First-principles data

monoclinic NaNbCl6 (sodium hexachloroniobate) (space group P21/c, no. 14), freestanding sheet, 1L by r²SCAN+D3(BJ) => cleaving energy 0.2 J/m2
1T-TiSSe, freestanding sheet, 1L by r²SCAN+SOC (remark: doubtful: it includes the strain energy of another functional's geometry) => cleaving energy 0.1 J/m2
WMoSe4 (space group Pm), sheet, 1 layer by PBE+D3(BJ) => cleaving energy 0.6 J/m2
trigonal MoSeTe (space group P-3m1, no. 164), freestanding sheet, 2-layer by MACE-MPA-0+D3(BJ) (machine-learned potential) => cleaving energy 0.6 J/m2